Formula & Space group & Theory & net magnetic moment μ [Bohr magnetons per atom] \\
\hline
KMn$_{2}$P$_{2}$ & #139 & DFT-r2SCAN & 0.00 \\
Cs2PbF6 & Amm2 & HSEsol & 0.00 \\